Computed values

With transition-state theory on r2SCAN+rVV10 (no better than guessing on published processes), we obtain for the initial uptake of trichloro(cyclopentadienyl)hafnium after the inhibitor acetic acid (100 Pa; a full layer wherever it stays) on bare W(110) versus amorphous SiO2 with 4.1 OH per nm² (precursor at 10 Pa) (remark: this method missed its lab check on sticking probabilities; first steps on ideal surfaces, not a film's selectivity; one patch of a glass that a learned potential made; the limits are for a further step that takes 1 s or no time; the slab has a lower form; this approach missed its lab check on selectivity; uptake on SiO2 may be too high; uptake on W(110) is rough) a lower limit of log10 of the uptake-rate ratio W(110)/SiO₂ at 150 °C of -23.3, a lower limit of log10 of the uptake-rate ratio W(110)/SiO₂ at 250 °C of -21.2, an upper bound on log10 of the uptake-rate ratio, W(110) to SiO₂, at 150 °C of -16.2 and an upper bound on log10 of the uptake-rate ratio, W(110) to SiO₂, at 250 °C of -13.0.